[r2SCAN with HSE06 band edges] Ag10Si4O13 (P-1), Al on Si's site, site 2i at 0.22 0.58 0.75, in equilibrium with the phases into which the crystal would decompose (remark: further charges may be stable): E_form (E_F at midgap) = 0.91 eV
[DFT (r2SCAN)] KIr2As2 (I4/mmm), 193Ir Mössbauer spectrum: QS(Ir) = 1.84 mm/s, electric field gradient V_zz at Ir = 11.9 ×10²¹ V/m², quadrupole asymmetry parameter for iridium = 0.00
[r2SCAN + SOC] V₄Mn₃Fe (Pmmm, no. 47): orbital moment of Fe for c-axis magnetisation = 0.043 μ_B, Fe orbital magnetic moment (spin quantization axis along b) = 0.041 μ_B
[r2SCAN with HSE06 band edges] BaLa₂ZnO₅ (I4/mcm, no. 140), point defect K_{Ba}, in the growth that favours it most: E_form (E_F at midgap) = -0.59 eV
[HSE06 + SOC] monoclinic LaS₂: undoped thermopower S at 600 K with relaxation time inversely proportional to the DOS = -1008 μV K⁻¹
[r2SCAN+rVV10] Cs₂NbAt₂Br₄ (I4/mmm, no. 139): ρ_calc = 5.30 g/cm³, formation enthalpy with spin-orbit coupling = -1.322 eV/atom
[r2SCAN + SOC] CaZrO₃ (Cmcm, no. 63), free holes: maximum power factor divided by relaxation time at 300 K = 30 ×10¹⁰ W/(m K² s), maximum power factor divided by relaxation time at 600 K = 47 ×10¹⁰ W/(m K² s), maximum power factor divided by relaxation time at 900 K = 50 ×10¹⁰ W/(m K² s)
[DFT (r2SCAN)] CoNi4Al5 (P4/mmm): Curie point temperature = 143 K, magnon bandwidth = 280 meV
[r2SCAN+rVV10] Ba₂AgGa (R3m, no. 160): electric field gradient V_zz at Ga = 5.21 ×10²¹ V/m², quadrupole asymmetry parameter for gallium = 0.00, magnitude of the Ga quadrupole coupling constant = 21.6 MHz, maximum gallium nuclear quadrupole resonance (NQR) frequency = 10.8 MHz
[r2SCAN + SOC] Nb5MnRu10B4 (P4/m): anisotropy constant K = -0.018 MJ/m³, E_MCA = -0.029 meV per magnetic atom
[DFT (r2SCAN)] LaOsSi (P4/nmm): electric field gradient V_zz at Os = 16.5 ×10²¹ V/m², quadrupole asymmetry parameter for osmium = 0.00
[G₀W₀@HSE06] KAg₂SbS₄ (I4̄2m, no. 121), on the r2SCAN+rVV10 structure: calculated band gap E_g = 1.87 eV
[r2SCAN+rVV10] K₂AuAsS₄ (P2₁/m, no. 11): electric field gradient V_zz at Au = -54.5 ×10²¹ V/m², quadrupole asymmetry parameter for gold = 0.46, magnitude of the Au quadrupole coupling constant = 721 MHz, maximum gold nuclear quadrupole resonance (NQR) frequency = 373 MHz
[r2SCAN with HSE06 band edges] monoclinic SrNb₂O₆, point defect Oᵢ, in the growth that favours it most: formation energy in the +3 charge state with the Fermi level at the valence band maximum = -1.06 eV, formation energy in the +2 charge state with the Fermi level at the valence band maximum = -0.12 eV
[DFT (r2SCAN)] MnAs₃ (Pnma, no. 62): asymptotic Curie temperature = 343 K
[r2SCAN + SOC] Nb₂Ni₃Si (R3̄m, no. 166): anisotropy constant K = -0.071 MJ/m³, E_MCA = -0.0068 meV per magnetic atom
[DFT (r2SCAN)] β-Cu₂V₂O₇ (C2/c, no. 15): √⟨u²⟩ per Cartesian component for Cu at 0 K = 0.043 Å, √⟨u²⟩ per Cartesian component for V at 0 K = 0.040 Å, √⟨u²⟩ per Cartesian component for O at 0 K = 0.065 Å
[r2SCAN + SOC] Sr₆SbP₃ (P2₁/m, no. 11) (remark: The undoped crystal's own electrons and holes change the coefficient by 10 μV/K or more up to 10¹⁸ per cm³ at 900 K, and the second set's often at heavier doping and lower temperature too. Those values hang on the gap, and on giving electrons and holes the same relaxation time. r2SCAN usually makes a gap too narrow. HSE06 gives these bands a gap of 1.28 eV): undoped thermopower S at 600 K with relaxation time inversely proportional to the DOS = -244 μV K⁻¹, undoped thermopower S at 900 K with relaxation time inversely proportional to the DOS = 202 μV K⁻¹
[r2SCAN + SOC] C₁₆H₂₀FeN₁₄S₂ (P1̄, no. 2), electron transport (remark: The electrons are so heavy that they may hop rather than move in bands, which the calculation assumes): maximum power factor divided by relaxation time at 900 K = 1.9 ×10¹⁰ W/(m K² s)
[DD-RSH-CAM] Ta₂Pt₃Se₈ (Pbam, no. 55), point defect Eu_{Pt}, site 2a at 0 0 0: (+1/0) thermodynamic transition level above the valence band edge = 1.00 eV, (+1/0) thermodynamic transition level below the conduction band edge = 0.19 eV
[r2SCAN with HSE06 band edges] Y6WO12 (R-3), interstitial O, in the growth that favours it most: formation energy in the +2 charge state with the Fermi level at the valence band maximum = 0.64 eV
[r2SCAN with HSE06 band edges] CaZrV₂O₈ (I4̄m2, no. 119), point defect Nb_{Zr}: (+1/0) thermodynamic transition level above the valence band edge = 3.24 eV, (+1/0) thermodynamic transition level below the conduction band edge = 0.74 eV
[r2SCAN + SOC] TiFeSi (Pnma): Ti orbital magnetic moment (spin quantization axis along b) = -0.017 μ_B, Fe orbital magnetic moment (spin quantization axis along b) = 0.055 μ_B, orbital moment μ_L of Ti for spins parallel to the a axis = -0.014 μ_B, orbital moment μ_L of Fe for spins parallel to the a axis = 0.050 μ_B
[DFT (r2SCAN)] Sc3AuCN (P-3m1): formation energy relative to the convex hull = 96 meV per atom, cohesive energy = 5.77 eV/atom, electronic DOS g(E_F) = 0.31 per eV per atom, unrenormalised electronic heat capacity coefficient = 4.44 mJ/(mol K²), ρ_calc = 6.65 g/cm³, formation enthalpy with spin-orbit coupling = -1.123 eV/atom